First-principles data

| Compound | Symmetry | Method | Remark | Electron effective mass [m_e] |
|---|---|---|---|---|
| AlSiO3 | P-31m | MS-PBEl | - | 1.11 |
| Al₅Sb₃Se₃ | Pmm2 | HLE16 | - | 0.24 |
| CsMgAuS₂ | Cmme | r2SCAN | - | 0.45 |
| Ga3BP4 | R3m | r2SCAN | - | 0.24 |
| Cs5CuAs2 | R-3m | r2SCAN+D3(BJ)-ATM | - | 0.43 |
| TiPtO₄ | I4₁md | vdW-DF-C09 | - | 0.91 |
| CsGaTe2 | C2 | r2SCAN+D3(BJ)-ATM | - | 1.04 |
| Cd₂HgZnTe₄ | P3m1 | LDA | doubtful: the gap is so narrow that the bands may be inverted | 0.03 |
| Mg₂HgO₃ | R3̄m | r2SCAN+D3(BJ)-ATM | - | 0.41 |
| LiHfPdIn | F4̄3m | PBEsol | - | 0.85 |
| CsSnH₂Br | Cm | HSE06 | - | 0.50 |
| SrMg₂PAs | P3m1 | PBEsol | - | 0.37 |
| CdZn₄S₄Te | R3m | r2SCAN+rVV10 | - | 0.17 |
| BaAl2Se4 | Ama2 | PBEsol | doubtful: two programs disagree under PBEsol | 0.24 |
| Rb₂KTlI₄ | P2/m | HLE16 | doubtful | 0.83 |
| Mg2Cd2HgTe5 | Imm2 | r2SCAN | - | 0.13 |
| RbNa₂SbO₄ | I4̄2m | PBEsol | - | 0.44 |
| InAl₂Se₃ | C2/m | r2SCAN+D4 | - | 0.32 |
| Hf₂PtS₆ | P3̄m1 | rVV10 | - | 0.59 |
| MgGa₂GeN₄ | I4̄ | HLE17 | - | 0.21 |
| LiBaBi | P63/mmc | PBEsol | - | 0.31 |
| BaLa2SnO6 | R3 | r2SCAN+rVV10 | - | 0.52 |
| Ca₂Mg₃CdSb₄ | Cm | PBEsol | doubtful | 0.28 |
| Cs₂AuCl | Cmcm | SCAN+rVV10 | - | 0.72 |